Calculated properties

NiRh2Cs2S4 (Cmme), under biaxial strain of -2.4% in the (001) plane, other dimensions fixed; HSE06; calculated smallest direct gap 0.668 eV
ZnSc2HfO6 (P-6m2); HSE06 (remark: doubtful); calculated smallest direct gap 1.189 eV
SnGeSTe (Pm), +1.5% uniaxial strain along [010]; HSE06; calculated smallest direct gap 1.014 eV; directional harmonic mean hole mass ⟨1/mh*⟩⁻¹ 0.241 mₑ
Ga2AlAs3 (Cmc21); HSE06; calculated smallest direct gap 1.737 eV
SnTiZrS6 (R3), (0001) plane strained biaxially by +2%; HSE06+D3; calculated smallest direct gap 1.700 eV; strain energy 7.770 meV/atom; average in-plane stress (tensile positive) 2.916 GPa
orpiment (arsenic trisulfide); r2SCAN+D3(BJ); calculated smallest direct gap 2.392 eV [experiment: As2S3 (phase not stated): smallest direct gap = 2.9 eV (single crystal, 10 K, strong direct-transition edge, optical absorption)]
Zn4BeS3Se2 (I-4m2); DD-r2SCANH; calculated smallest direct gap 3.778 eV
K2NiF4-type rubidium tetrafluorozincate; HSE06; calculated smallest direct gap 7.742 eV; directional harmonic mean hole mass ⟨1/mh*⟩⁻¹ 1.258 mₑ